orthorhombic WCrSi₄ [Cmmm, orthorhombic] (biaxially strained by +0.8% in the (001) plane) was studied in DFT-LDA, where its V/N equals 12.6 Å³ per atom.
trigonal Mg₂Cd₄Se₃Te₃ [P3m1, trigonal] was studied in DFT (PBEsol), where its V/N equals 30.4 Å³ per atom.
tetragonal Sc₃Y₂N₅ [I4/mmm, tetragonal] was studied in MACE-MPA-0 (machine-learned potential) (remark: without LO-TO splitting), where its top zone-centre optical mode equals 615 cm⁻¹.
Within DFT (PBEsol), Hf2TiVO8 [Cm] (+1.2% biaxial strain in the (001) plane) is found to have a lattice parameter a of 12.91 Å, a b-axis lattice constant of 3.899 Å, a unit cell dimension c of 6.627 Å, a density of 6.082 g/cm³, a mean nearest-neighbour distance of 1.890 Å and a minimum distance from V to its nearest neighbors of 1.664 Å.
Within DFT (PBE), cubic titania [Fm-3m, cubic] is found to have a m_h* (harmonic average over directions) of 0.575 m₀. Experimentally, TiO2 (anatase, I41/amd) has a hole mass of 0.8 m_e.
orthorhombic Ba₄Mg₂In₂Si₃Ge [Fmm2, orthorhombic] (uniaxial strain ε = -1% along [001]) was studied in optB88-vdW, where its D(E) averaged from about 0.4 eV below to about 0.4 eV above E_F equals 0.456 states/eV per atom.
TiTaNbAl9 [Fmm2] was studied in RPBE (remark: doubtful: it includes the strain energy of another functional's geometry), where its formation energy equals -0.38 eV/atom.
Sc2InGaO6 [Cm] (-0.75% uniaxial strain along [010]) was studied in DFT (PBE), where its largest In–ligand distance in the first coordination shell equals 2.300 Å and its mean strain normal to the load axis equals -0.601 %.